Q: What does DD-PBE0 + transition-state theory with r²SCAN prefactors give for an O vacancy in amorphous In-Ga-Zn oxide (In:Ga:Zn = 2:1:3) (162-atom sample no. 2) (remark: a learned potential made the glass; not checked against measurements; corrected for the glass's own relaxation)?
A: The base-10 logarithm of the defect diffusivity in cm²/s at 100 °C in the +2 charge state is -12.7, the base-10 logarithm of the defect diffusivity in cm²/s at 200 °C in the +2 charge state is -10.1, the base-10 logarithm of the defect diffusivity in cm²/s at 300 °C in the +2 charge state is -8.4 and the base-10 logarithm of the defect diffusivity in cm²/s at 400 °C in the +2 charge state is -7.3.

Q: What does HSE06 + transition-state theory with r²SCAN prefactors give for an O vacancy in amorphous In-Zn oxide (In:Zn = 1:3) (153-atom sample no. 5) (remark: a learned potential made the glass; not checked against measurements)?
A: The log10 D (cm²/s) at 100 °C, EF at the CBM, with trapping in charge state 0 is -16.1, the log10 D (cm²/s) at 200 °C, EF at the CBM, with trapping in charge state 0 is -12.8, the log10 D (cm²/s) at 300 °C, EF at the CBM, with trapping in charge state 0 is -10.6 and the log10 D (cm²/s) at 400 °C, EF at the CBM, with trapping in charge state 0 is -9.1.

Task: estimate the HSE06 + transition-state theory with r²SCAN prefactors result for V_O in amorphous In-Ga-O (In:Ga = 3:1 at. ratio) (180-atom supercell, sample 1) (remark: a learned potential made the glass; not checked against measurements).
Answer: base-10 logarithm of the defect diffusivity in cm²/s at 100 °C in the +2 charge state -19.9, base-10 logarithm of the defect diffusivity in cm²/s at 200 °C in the +2 charge state -16.2, base-10 logarithm of the defect diffusivity in cm²/s at 300 °C in the +2 charge state -13.7 and base-10 logarithm of the defect diffusivity in cm²/s at 400 °C in the +2 charge state -11.8

Task: estimate the HISS + transition-state theory with r²SCAN prefactors result for H interstitial in amorphous In-Ga-Zn-O (In:Ga:Zn = 3:2:1) (174-atom supercell, sample 8) (remark: a learned potential made the glass; the activation energy is too high, to judge by measurements).
Answer: base-10 logarithm of the defect diffusivity in cm²/s at 100 °C in the +1 charge state -16.5, base-10 logarithm of the defect diffusivity in cm²/s at 200 °C in the +1 charge state -13.4, base-10 logarithm of the defect diffusivity in cm²/s at 300 °C in the +1 charge state -11.4 and base-10 logarithm of the defect diffusivity in cm²/s at 400 °C in the +1 charge state -10.1

Task: estimate the HSE06 (relaxed in HSE06) + transition-state theory with r²SCAN prefactors result for interstitial hydrogen in low-density amorphous InGaZnO4 (5.53 g/cm³) (168-atom supercell, sample 8) (remark: a learned potential made the glass; the activation energy is too high, to judge by measurements).
Answer: log10 D (cm²/s) at 100 °C, EF at the CBM, with trapping in charge state -1 -19.9, log10 D (cm²/s) at 200 °C, EF at the CBM, with trapping in charge state -1 -15.9, log10 D (cm²/s) at 300 °C, EF at the CBM, with trapping in charge state -1 -13.2 and log10 D (cm²/s) at 400 °C, EF at the CBM, with trapping in charge state -1 -11.4

Q: What does HSE06 + transition-state theory with r²SCAN prefactors give for interstitial H in amorphous In-Zn oxide (In:Zn = 2:1) (mean over samples) (remark: a learned potential made the glass; the activation energy is too high, to judge by measurements)?
A: The base-10 logarithm of the defect diffusivity in cm²/s at 100 °C in the +1 charge state is -18.8, the base-10 logarithm of the defect diffusivity in cm²/s at 200 °C in the +1 charge state is -15.1, the base-10 logarithm of the defect diffusivity in cm²/s at 300 °C in the +1 charge state is -12.7 and the base-10 logarithm of the defect diffusivity in cm²/s at 400 °C in the +1 charge state is -11.0.

Q: What does HISS + transition-state theory with r²SCAN prefactors give for an O vacancy in amorphous In-Ga-Zn oxide (In:Ga:Zn = 1:2:1) (171-atom sample no. 8) (remark: a learned potential made the glass; not checked against measurements; corrected for the glass's own relaxation)?
A: The log10 D (cm²/s) at 100 °C, EF at the CBM, with trapping in charge state 0 is -32.4, the log10 D (cm²/s) at 200 °C, EF at the CBM, with trapping in charge state 0 is -25.7, the log10 D (cm²/s) at 300 °C, EF at the CBM, with trapping in charge state 0 is -21.3 and the log10 D (cm²/s) at 400 °C, EF at the CBM, with trapping in charge state 0 is -18.3.

Q: What does DD-PBE0 + transition-state theory with r²SCAN prefactors give for H interstitial in amorphous In-Ga-Zn-O (In:Ga:Zn = 3:1:1) (168-atom supercell, sample 7) (remark: a learned potential made the glass; the activation energy is too high, to judge by measurements)?
A: The base-10 logarithm of the defect diffusivity in cm²/s at 100 °C in the +1 charge state is -17.9, the base-10 logarithm of the defect diffusivity in cm²/s at 200 °C in the +1 charge state is -14.4, the base-10 logarithm of the defect diffusivity in cm²/s at 300 °C in the +1 charge state is -12.1 and the base-10 logarithm of the defect diffusivity in cm²/s at 400 °C in the +1 charge state is -10.5.

Task: estimate the HSE06 (relaxed in HSE06) + transition-state theory with r²SCAN prefactors result for an O vacancy in amorphous In-Ga-Zn oxide (In:Ga:Zn = 3:1:2) (mean over samples) (remark: a learned potential made the glass; not checked against measurements).
Answer: base-10 logarithm of the defect diffusivity in cm²/s at 100 °C in the +2 charge state -20.8, base-10 logarithm of the defect diffusivity in cm²/s at 200 °C in the +2 charge state -16.7, base-10 logarithm of the defect diffusivity in cm²/s at 300 °C in the +2 charge state -13.9 and base-10 logarithm of the defect diffusivity in cm²/s at 400 °C in the +2 charge state -12.1

Q: What does HSE06 + transition-state theory with r²SCAN prefactors give for V_O in amorphous In-Ga-O (In:Ga = 1:1 at. ratio) (180-atom supercell, sample 7) (remark: a learned potential made the glass; not checked against measurements; corrected for the glass's own relaxation)?
A: The base-10 logarithm of the defect diffusivity in cm²/s at 100 °C in the +2 charge state is -19.6, the base-10 logarithm of the defect diffusivity in cm²/s at 200 °C in the +2 charge state is -16.1, the base-10 logarithm of the defect diffusivity in cm²/s at 300 °C in the +2 charge state is -13.8 and the base-10 logarithm of the defect diffusivity in cm²/s at 400 °C in the +2 charge state is -12.2.

Q: What does HSE06 (relaxed in HSE06) + transition-state theory with r²SCAN prefactors give for V_O in amorphous Ga-Zn-O (Ga:Zn = 1:5 at. ratio) (150-atom supercell, sample 3) (remark: a learned potential made the glass; not checked against measurements)?
A: The base-10 logarithm of the defect diffusivity in cm²/s at 100 °C in the +2 charge state is -26.0, the base-10 logarithm of the defect diffusivity in cm²/s at 200 °C in the +2 charge state is -20.9, the base-10 logarithm of the defect diffusivity in cm²/s at 300 °C in the +2 charge state is -17.6 and the base-10 logarithm of the defect diffusivity in cm²/s at 400 °C in the +2 charge state is -15.3.

Task: estimate the HISS + transition-state theory with r²SCAN prefactors result for V_O in amorphous In-Ga-O (In:Ga = 1:2 at. ratio) (180-atom supercell, sample 1) (remark: a learned potential made the glass; not checked against measurements; a lower path may be missing).
Answer: log10 D (cm²/s) at 100 °C, EF at the CBM, with trapping in charge state 0 -21.9, log10 D (cm²/s) at 200 °C, EF at the CBM, with trapping in charge state 0 -17.2, log10 D (cm²/s) at 300 °C, EF at the CBM, with trapping in charge state 0 -14.1 and log10 D (cm²/s) at 400 °C, EF at the CBM, with trapping in charge state 0 -12.0

Q: What does HSE06 (relaxed in HSE06) + transition-state theory with r²SCAN prefactors give for an O vacancy in amorphous In-Ga-Zn oxide (In:Ga:Zn = 1:3:2) (168-atom sample no. 2) (remark: a learned potential made the glass; not checked against measurements)?
A: The log10 D (cm²/s) at 100 °C, EF at the CBM, with trapping in charge state 0 is -27.4, the log10 D (cm²/s) at 200 °C, EF at the CBM, with trapping in charge state 0 is -21.8, the log10 D (cm²/s) at 300 °C, EF at the CBM, with trapping in charge state 0 is -18.2 and the log10 D (cm²/s) at 400 °C, EF at the CBM, with trapping in charge state 0 is -15.6.

Q: What does HSE06 + transition-state theory with r²SCAN prefactors give for interstitial H in amorphous Ga-Zn oxide (Ga:Zn = 2:1) (168-atom sample no. 2) (remark: a learned potential made the glass; the activation energy is too high, to judge by measurements)?
A: The log10 D (cm²/s) at 100 °C, EF at the CBM, with trapping in charge state -1 is -17.4, the log10 D (cm²/s) at 200 °C, EF at the CBM, with trapping in charge state -1 is -14.0, the log10 D (cm²/s) at 300 °C, EF at the CBM, with trapping in charge state -1 is -11.8 and the log10 D (cm²/s) at 400 °C, EF at the CBM, with trapping in charge state -1 is -10.3.

Task: estimate the HSE06 (relaxed in HSE06) + transition-state theory with r²SCAN prefactors result for V_O in amorphous In-Zn-O (In:Zn = 1:1 at. ratio) (162-atom supercell, sample 2) (remark: a learned potential made the glass; not checked against measurements).
Answer: base-10 logarithm of the defect diffusivity in cm²/s at 100 °C in the +2 charge state -19.6, base-10 logarithm of the defect diffusivity in cm²/s at 200 °C in the +2 charge state -15.9, base-10 logarithm of the defect diffusivity in cm²/s at 300 °C in the +2 charge state -13.6 and base-10 logarithm of the defect diffusivity in cm²/s at 400 °C in the +2 charge state -11.9

Task: estimate the HSE06 (relaxed in HSE06) + transition-state theory with r²SCAN prefactors result for interstitial H in non-crystalline In-Zn oxide of metal ratio In:Zn = 5:1 (mean over samples) (remark: a learned potential made the glass; the activation energy is too high, to judge by measurements).
Answer: base-10 logarithm of the defect diffusivity in cm²/s at 100 °C in the +1 charge state -17.4, base-10 logarithm of the defect diffusivity in cm²/s at 200 °C in the +1 charge state -14.1, base-10 logarithm of the defect diffusivity in cm²/s at 300 °C in the +1 charge state -11.9 and base-10 logarithm of the defect diffusivity in cm²/s at 400 °C in the +1 charge state -10.4